{"compound": "hexagonal La2O3", "system": "F at the O position complexed with Zr at the La position, charge +1, spin 1/2, on the O site with 6 La at a mean 2.73 Å, about C1 symmetry, nucleus: La with 7 O at 2.37 to 2.97 Å, 3.57 Å from the atom with the most spin", "method": "HSE06", "remark": "hardly checked against measurements for such a metal; the isotropic part lacks core polarization", "¹³⁹La Fermi contact hyperfine coupling [MHz]": -7.61, "axial component T of the ¹³⁹La A-tensor (A∥ = a_iso + 2T) [MHz]": 4.89}